Calculations on Ag1 Ir5 La8 (I$\bar{4}$) with DFT-r2SCAN yield a states at Fermi level with spin-orbit coupling of 0.31 per eV per atom. With DFT-r2SCAN, we obtain for Al1 Ga1 Th1 (P$\bar{6}$m2) a states at Fermi level with spin-orbit coupling of 0.15 per eV per atom. Calculations on Cr1 Hf1 In5 (P4/mmm) with DFT-r2SCAN yield a states at Fermi level with spin-orbit coupling of 0.35 per eV per atom. With DFT-r2SCAN, we obtain for Heusler LaAu2In (Fm-3m) a states at Fermi level with spin-orbit coupling of 0.46 per eV per atom. Calculations on Ba3 In1 Pt2 (P2$_1$/c) with DFT-r2SCAN yield a states at Fermi level with spin-orbit coupling of 0.54 per eV per atom. Calculations on Cu1 Fe2 Pt1 (Pmmn) with DFT-r2SCAN yield a states at Fermi level with spin-orbit coupling of 0.49 per eV per atom and a cohesive energy with spin-orbit coupling of 4.68 eV/atom. With DFT-r2SCAN, we obtain for Ag2 Al1 Hf2 In1 Pd2 (P$\bar{4}$m2) a states at Fermi level with spin-orbit coupling of 0.37 per eV per atom. With DFT-r2SCAN, we obtain for Ag2 Au1 F3 (C2/m) a states at Fermi level with spin-orbit coupling of 0.29 per eV per atom. Calculations on Au5 La6 Sn1 (Cmmm) with DFT-r2SCAN yield a states at Fermi level with spin-orbit coupling of 0.68 per eV per atom. Calculations on Ca1 Cu2 Pt3 (P6/mmm) with DFT-r2SCAN yield a states at Fermi level with spin-orbit coupling of 0.52 per eV per atom and a cohesive energy with spin-orbit coupling of 4.76 eV/atom. With DFT-r2SCAN, we obtain for Hf6CuIn2 (P-62m) a states at Fermi level with spin-orbit coupling of 0.72 per eV per atom. Calculations on Ba2MgAu3As4 (P-4m2) with DFT-r2SCAN yield a states at Fermi level with spin-orbit coupling of 0.19 per eV per atom.